DFT results

1. orthorhombic NbPSe (Immm): r2SCAN+rVV10 net moment 0.00 μB per atom
2. monoclinic TaNb2O6 (P2_1/c): r²SCAN bulk modulus 201 GPa
3. trigonal AlSiTe3 (P-31m): r2SCAN+rVV10 energy of formation -0.32 eV per atom
4. hexagonal NaHg2 (P6/mmm): r²SCAN shear modulus 12 GPa, Young's modulus 31 GPa
5. tetragonal Li2HgSnTe4 (I-4): DD-RSH-CAM with spin-orbit coupling computed band gap 1.80 eV
6. orthorhombic CaAuC4 (Pmma): r²SCAN shear modulus 62 GPa, Young's modulus 154 GPa
7. 2H-LaBr2: r2SCAN+D4 barrier to sliding 0.83 meV/Å², barrier to sliding, at the harder gap if there are two 0.83 meV/Å²
8. Mg12Ni23VO36 (Cm): r2SCAN+U energy of formation -1.87 eV per atom
9. B2 CsI: r2SCAN+rVV10 energy of formation -1.80 eV per atom [experiment: formation enthalpy -336.7 kJ/mol (B2, 298 K)]
10. orthorhombic VMo2N5 (023) surface (Cmcm): r2SCAN+rVV10 surface energy 0.83 J/m²
11. GaTa4Te8 (R3m): r²SCAN density 8.55 g/cm³, energy above competing phases 14 meV/atom, cohesive energy 4.46 eV/atom
12. monoclinic CaYAgHgO4 (P2/m): r²SCAN density 6.23 g/cm³, cohesive energy 4.81 eV/atom